Simulation summary

formula, space group, theory, modulus of elasticity in shear [GPa], Young's modulus (Y) [GPa]
Sc3NbN4, P63/mmc, r²SCAN, 185, 444
Si7N8, Imm2, r²SCAN, 103, 260
Ca2HfZrO6, P21/c, r²SCAN, 97, 244
Ta2ReN, R-3m, r²SCAN, 117, 313
Ag2HgSiSeS3, Cm, r²SCAN, 16, 43
K19InSn(CN2)11, P1, r2SCAN+rVV10, 10, 27
Ni6GaO8, Fm-3m, r²SCAN, 44, 123
RbMgBi, P4/nmm, r2SCAN+rVV10, 13, 32
Cu7S4, P1, r²SCAN, 19, 52
Rb3As2Br9, P-3m1, r2SCAN+rVV10, 10, 25
CuZnAlS3, C2221, r²SCAN, 35, 93
Na2MnPt3, R-3m, r²SCAN, 54, 138
Sr2TiGeO6, P4/mmm, r²SCAN, 129, 315
ordered MoTe1.5Se0.5, Cmce, r2SCAN+rVV10, 29, 71
Ga10O14S, C2/m, r²SCAN, 67, 179
Mg8Cu9Be4, P1, PBEsol, 43, 111
AcAl2, I41/amd, r²SCAN, 40, 98
Hg3BeTe4, P-43m, r2SCAN+rVV10, 17, 46
Cs2PbW3O12, P213, r²SCAN, 56, 141
MgV2F12, P-3, r2SCAN+U+rVV10, 16, 39
TiSb2O6(OH)2, C2/m, r2SCAN+rVV10, 61, 153
ordered Cs0.5Rb0.5ScHf3N5, Pm, r²SCAN, 102, 254
Ni3In2Sb, P6/mmm, r²SCAN, 48, 127
V5O9, C2/m, r²SCAN, 52, 128